Relaxed structures from a DFT study of SiH3SiH2 adsorbed on Ir(211) precovered with 3.7 Si per nm²

They can include metastable forms and reference structures, such as a clean host or a free molecule. Learned potentials proposed many of the starting structures, and made any amorphous part.

A slab (H5Ir72Si6), relaxed in rev-vdW-DF2 with the first 36 atoms held:
83
Lattice="10.5678 0 0 -2.1136 10.3543 0 0 0 27.5" pbc="T T F"
Ir 9.511 0.863 6
Ir 7.397 2.589 6
Ir 5.284 4.314 6
Ir 3.17 6.04 6
Ir 1.057 7.766 6
Ir -1.057 9.492 6
Ir 3.523 0 6.788
Ir 1.409 1.726 6.788
Ir -0.705 3.451 6.788
Ir 7.75 5.177 6.788
Ir 5.636 6.903 6.788
Ir 3.523 8.629 6.788
Ir 5.988 0.863 7.575
Ir 3.875 2.589 7.575
Ir 1.761 4.314 7.575
Ir -0.352 6.04 7.575
Ir 8.102 7.766 7.575
Ir 5.988 9.492 7.575
Ir 0 0 8.363
Ir 8.454 1.726 8.363
Ir 6.341 3.451 8.363
Ir 4.227 5.177 8.363
Ir 2.114 6.903 8.363
Ir 0 8.629 8.363
Ir 2.466 0.863 9.151
Ir 0.352 2.589 9.151
Ir 8.806 4.314 9.151
Ir 6.693 6.04 9.151
Ir 4.579 7.766 9.151
Ir 2.466 9.492 9.151
Ir 7.045 0 9.938
Ir 4.932 1.726 9.938
Ir 2.818 3.451 9.938
Ir 0.705 5.177 9.938
Ir -1.409 6.903 9.938
Ir 7.045 8.629 9.938
Ir 9.508 0.834 10.677
Ir 7.391 2.569 10.665
Ir 5.267 4.319 10.667
Ir 3.145 6.022 10.652
Ir 1.044 7.761 10.695
Ir -1.068 9.481 10.663
Ir 1.406 1.699 11.502
Ir 9.843 3.423 11.495
Ir 7.728 5.152 11.501
Ir 5.632 6.89 11.481
Ir 3.497 8.608 11.492
Ir 1.4 10.337 11.502
Ir 5.971 0.855 12.281
Ir 3.871 2.592 12.286
Ir 1.766 4.321 12.281
Ir -0.358 6.019 12.262
Ir 8.11 7.758 12.258
Ir 5.99 9.495 12.258
Ir 6.344 3.452 13.018
Ir 4.211 5.228 13.021
Ir 8.488 1.731 13.084
Ir 2.152 6.899 13.075
Ir -0.012 8.643 13.065
Ir -2.086 10.347 13.085
Ir 0.347 2.603 13.821
Ir 4.599 7.796 13.811
Ir 2.462 0.821 13.936
Ir 8.789 4.297 13.943
Ir 2.461 9.44 13.901
Ir 6.63 5.979 13.963
Ir 9.109 6.875 14.536
Ir 7.015 8.538 14.527
Ir 5.008 1.781 14.613
Ir 0.662 5.187 14.582
Ir 4.946 10.351 14.596
Ir 2.823 3.479 14.663
Si 0.898 7.602 15.047
Si 9.415 0.494 15.137
Si 7.33 2.515 15.104
Si 5.105 4.307 15.056
H 2.098 0.063 15.344
H 2.059 4.701 15.661
Si 2.244 1.773 16.175
Si 0.002 1.556 16.927
H 3.187 1.285 17.242
H 9.936 2.858 17.294
H -0.093 0.628 18.106

A slab (H5Ir72Si6), relaxed in rev-vdW-DF2 with the first 36 atoms held:
83
Lattice="10.5678 0 0 -2.1136 10.3543 0 0 0 27.5" pbc="T T F"
Ir 9.511 0.863 6
Ir 7.397 2.589 6
Ir 5.284 4.314 6
Ir 3.17 6.04 6
Ir 1.057 7.766 6
Ir -1.057 9.492 6
Ir 3.523 0 6.788
Ir 1.409 1.726 6.788
Ir -0.705 3.451 6.788
Ir 7.75 5.177 6.788
Ir 5.636 6.903 6.788
Ir 3.523 8.629 6.788
Ir 5.988 0.863 7.575
Ir 3.875 2.589 7.575
Ir 1.761 4.314 7.575
Ir -0.352 6.04 7.575
Ir 8.102 7.766 7.575
Ir 5.988 9.492 7.575
Ir 0 0 8.363
Ir 8.454 1.726 8.363
Ir 6.341 3.451 8.363
Ir 4.227 5.177 8.363
Ir 2.114 6.903 8.363
Ir 0 8.629 8.363
Ir 2.466 0.863 9.151
Ir 0.352 2.589 9.151
Ir 8.806 4.314 9.151
Ir 6.693 6.04 9.151
Ir 4.579 7.766 9.151
Ir 2.466 9.492 9.151
Ir 7.045 0 9.938
Ir 4.932 1.726 9.938
Ir 2.818 3.451 9.938
Ir 0.705 5.177 9.938
Ir -1.409 6.903 9.938
Ir 7.045 8.629 9.938
Ir 9.515 0.837 10.67
Ir 7.384 2.572 10.659
Ir 5.258 4.313 10.67
Ir 3.145 6.032 10.664
Ir 1.047 7.754 10.706
Ir -1.059 9.465 10.664
Ir 1.387 1.708 11.488
Ir 9.844 3.424 11.508
Ir 7.727 5.153 11.508
Ir 5.623 6.878 11.488
Ir 3.503 8.606 11.485
Ir 1.391 10.331 11.485
Ir 5.986 0.86 12.273
Ir 3.876 2.593 12.259
Ir 1.754 4.324 12.268
Ir -0.365 6.025 12.253
Ir 8.113 7.76 12.267
Ir 5.992 9.493 12.259
Ir 8.469 1.725 13.02
Ir 6.337 3.466 13.02
Ir 4.187 5.224 13.05
Ir -2.06 10.324 13.05
Ir 2.146 6.921 13.144
Ir 0.011 8.664 13.144
Ir 2.506 0.896 13.818
Ir 4.603 7.812 13.818
Ir 2.489 9.52 13.838
Ir 0.322 2.501 13.961
Ir 8.768 4.267 13.965
Ir 6.613 5.993 13.961
Ir 2.778 3.437 14.539
Ir 0.641 5.086 14.528
Ir 9.082 6.823 14.527
Ir 7.039 8.586 14.538
Ir 7.1 0.048 14.598
Ir 4.968 1.789 14.598
Si 9.534 0.623 15.08
Si 7.335 2.512 15.086
Si 5.044 4.289 15.08
Si 0.808 7.461 15.106
Si 1.449 8.265 17.22
H 2.925 8.108 17.393
H 1.062 9.704 17.353
H -1.232 7.036 18.346
H 0.616 5.456 18.399
Si 0.219 6.872 18.66
H 0.457 7.198 20.098

A slab (H5Ir72Si6), relaxed in rev-vdW-DF2 with the first 36 atoms held:
83
Lattice="10.5678 0 0 -2.1136 10.3543 0 0 0 27.5" pbc="T T F"
Ir 9.511 0.863 6
Ir 7.397 2.589 6
Ir 5.284 4.314 6
Ir 3.17 6.04 6
Ir 1.057 7.766 6
Ir -1.057 9.492 6
Ir 3.523 0 6.788
Ir 1.409 1.726 6.788
Ir -0.705 3.451 6.788
Ir 7.75 5.177 6.788
Ir 5.636 6.903 6.788
Ir 3.523 8.629 6.788
Ir 5.988 0.863 7.575
Ir 3.875 2.589 7.575
Ir 1.761 4.314 7.575
Ir -0.352 6.04 7.575
Ir 8.102 7.766 7.575
Ir 5.988 9.492 7.575
Ir 0 0 8.363
Ir 8.454 1.726 8.363
Ir 6.341 3.451 8.363
Ir 4.227 5.177 8.363
Ir 2.114 6.903 8.363
Ir 0 8.629 8.363
Ir 2.466 0.863 9.151
Ir 0.352 2.589 9.151
Ir 8.806 4.314 9.151
Ir 6.693 6.04 9.151
Ir 4.579 7.766 9.151
Ir 2.466 9.492 9.151
Ir 7.045 0 9.938
Ir 4.932 1.726 9.938
Ir 2.818 3.451 9.938
Ir 0.705 5.177 9.938
Ir -1.409 6.903 9.938
Ir 7.045 8.629 9.938
Ir 9.506 0.835 10.678
Ir 7.393 2.57 10.671
Ir 5.261 4.312 10.67
Ir 3.144 6.023 10.657
Ir 1.047 7.758 10.702
Ir -1.071 9.475 10.669
Ir 1.391 1.702 11.476
Ir 9.837 3.426 11.496
Ir 7.725 5.153 11.502
Ir 5.623 6.878 11.488
Ir 3.5 8.609 11.49
Ir 1.397 10.329 11.487
Ir 5.98 0.851 12.273
Ir 3.886 2.588 12.258
Ir 1.762 4.328 12.273
Ir -0.367 6.027 12.255
Ir 8.114 7.761 12.265
Ir 5.993 9.497 12.259
Ir 6.349 3.453 13.029
Ir 4.202 5.222 13.046
Ir 8.494 1.732 13.087
Ir 2.145 6.908 13.097
Ir -0.01 8.665 13.101
Ir -2.056 10.353 13.102
Ir 2.498 0.904 13.815
Ir 0.381 2.585 13.847
Ir 4.595 7.795 13.813
Ir 8.793 4.297 13.947
Ir 2.443 9.471 13.9
Ir 6.63 5.979 13.954
Ir 2.804 3.451 14.541
Ir 0.684 5.144 14.544
Ir 9.111 6.868 14.543
Ir 7.009 8.543 14.526
Ir 4.961 1.773 14.594
Ir 4.943 10.352 14.589
Si 9.43 0.504 15.119
Si 7.316 2.51 15.098
Si 5.067 4.291 15.084
Si 0.883 7.57 15.063
Si 10.227 1.315 17.184
H 1.082 0.866 17.288
H -0.426 2.801 17.296
H 7.434 0.664 18.521
H 6.828 9.107 18.521
Si 8.843 0.225 18.744
H 9.244 0.545 20.147

A slab (H5Ir72Si6), relaxed in rev-vdW-DF2 with the first 36 atoms held:
83
Lattice="10.5678 0 0 -2.1136 10.3543 0 0 0 27.5" pbc="T T F"
Ir 9.511 0.863 6
Ir 7.397 2.589 6
Ir 5.284 4.314 6
Ir 3.17 6.04 6
Ir 1.057 7.766 6
Ir -1.057 9.492 6
Ir 3.523 0 6.788
Ir 1.409 1.726 6.788
Ir -0.705 3.451 6.788
Ir 7.75 5.177 6.788
Ir 5.636 6.903 6.788
Ir 3.523 8.629 6.788
Ir 5.988 0.863 7.575
Ir 3.875 2.589 7.575
Ir 1.761 4.314 7.575
Ir -0.352 6.04 7.575
Ir 8.102 7.766 7.575
Ir 5.988 9.492 7.575
Ir 0 0 8.363
Ir 8.454 1.726 8.363
Ir 6.341 3.451 8.363
Ir 4.227 5.177 8.363
Ir 2.114 6.903 8.363
Ir 0 8.629 8.363
Ir 2.466 0.863 9.151
Ir 0.352 2.589 9.151
Ir 8.806 4.314 9.151
Ir 6.693 6.04 9.151
Ir 4.579 7.766 9.151
Ir 2.466 9.492 9.151
Ir 7.045 0 9.938
Ir 4.932 1.726 9.938
Ir 2.818 3.451 9.938
Ir 0.705 5.177 9.938
Ir -1.409 6.903 9.938
Ir 7.045 8.629 9.938
Ir 9.506 0.835 10.677
Ir 7.393 2.57 10.671
Ir 5.26 4.312 10.67
Ir 3.144 6.023 10.657
Ir 1.047 7.758 10.702
Ir -1.072 9.475 10.668
Ir 1.391 1.702 11.476
Ir 9.837 3.426 11.496
Ir 7.725 5.153 11.503
Ir 5.622 6.878 11.488
Ir 3.5 8.609 11.49
Ir 1.397 10.329 11.487
Ir 5.98 0.851 12.274
Ir 3.886 2.587 12.258
Ir 1.762 4.327 12.273
Ir -0.368 6.027 12.255
Ir 8.114 7.761 12.264
Ir 5.993 9.496 12.259
Ir 6.349 3.453 13.028
Ir 4.202 5.222 13.046
Ir 8.494 1.732 13.087
Ir 2.145 6.908 13.097
Ir -0.01 8.665 13.101
Ir -2.056 10.353 13.101
Ir 2.498 0.904 13.816
Ir 0.381 2.585 13.847
Ir 4.595 7.795 13.813
Ir 8.793 4.296 13.949
Ir 2.443 9.472 13.9
Ir 6.63 5.979 13.954
Ir 2.803 3.451 14.541
Ir 0.683 5.143 14.544
Ir 9.111 6.867 14.543
Ir 7.009 8.542 14.525
Ir 4.961 1.774 14.595
Ir 4.944 10.353 14.59
Si 9.43 0.504 15.118
Si 7.316 2.51 15.098
Si 5.066 4.291 15.083
Si 0.883 7.57 15.063
Si 10.233 1.299 17.186
H 1.11 0.917 17.256
H -0.487 2.778 17.332
H 7.496 0.479 18.548
H 6.983 9.001 18.48
Si 8.93 0.107 18.741
H 9.336 0.413 20.146

A slab (H5Ir72Si6), relaxed in rev-vdW-DF2 with the first 36 atoms held:
83
Lattice="10.5678 0 0 -2.1136 10.3543 0 0 0 27.5" pbc="T T F"
Ir 9.511 0.863 6
Ir 7.397 2.589 6
Ir 5.284 4.314 6
Ir 3.17 6.04 6
Ir 1.057 7.766 6
Ir -1.057 9.492 6
Ir 3.523 0 6.788
Ir 1.409 1.726 6.788
Ir -0.705 3.451 6.788
Ir 7.75 5.177 6.788
Ir 5.636 6.903 6.788
Ir 3.523 8.629 6.788
Ir 5.988 0.863 7.575
Ir 3.875 2.589 7.575
Ir 1.761 4.314 7.575
Ir -0.352 6.04 7.575
Ir 8.102 7.766 7.575
Ir 5.988 9.492 7.575
Ir 0 0 8.363
Ir 8.454 1.726 8.363
Ir 6.341 3.451 8.363
Ir 4.227 5.177 8.363
Ir 2.114 6.903 8.363
Ir 0 8.629 8.363
Ir 2.466 0.863 9.151
Ir 0.352 2.589 9.151
Ir 8.806 4.314 9.151
Ir 6.693 6.04 9.151
Ir 4.579 7.766 9.151
Ir 2.466 9.492 9.151
Ir 7.045 0 9.938
Ir 4.932 1.726 9.938
Ir 2.818 3.451 9.938
Ir 0.705 5.177 9.938
Ir -1.409 6.903 9.938
Ir 7.045 8.629 9.938
Ir -1.063 9.47 10.649
Ir 9.515 0.851 10.665
Ir 7.385 2.573 10.665
Ir 5.259 4.309 10.671
Ir 3.156 6.035 10.651
Ir 1.053 7.757 10.693
Ir 1.399 1.715 11.479
Ir 9.852 3.438 11.495
Ir 7.722 5.16 11.506
Ir 5.614 6.89 11.514
Ir 3.517 8.623 11.513
Ir 1.403 10.335 11.491
Ir 5.977 0.84 12.331
Ir 3.878 2.585 12.26
Ir 1.757 4.309 12.269
Ir -0.37 6.032 12.255
Ir 8.095 7.76 12.269
Ir 6.001 9.493 12.27
Ir 8.456 1.722 13.025
Ir 6.33 3.446 13.047
Ir 4.198 5.195 13.028
Ir -2.073 10.35 13.014
Ir 2.116 6.905 13.069
Ir -0.02 8.673 13.086
Ir 2.49 0.908 13.802
Ir 0.327 2.537 13.941
Ir 8.808 4.306 13.943
Ir 6.673 5.992 13.921
Ir 4.524 7.726 13.909
Ir 2.394 9.468 13.862
Ir 2.772 3.48 14.543
Ir 0.685 5.139 14.539
Ir 9.138 6.87 14.547
Ir 7.155 8.632 14.611
Ir 7.135 0.112 14.817
Ir 4.912 1.804 14.812
Si 9.628 0.695 15.072
Si 7.412 2.617 15.081
Si 5.083 4.329 15.075
Si 0.876 7.567 15.062
H 3.953 7.133 15.311
Si 5.341 8.446 16.014
H 3.989 1.76 16.145
Si 5.646 0.451 16.631
H 2.645 9.722 17.154
H 4.997 7.989 17.394
H 6.157 1.18 17.834
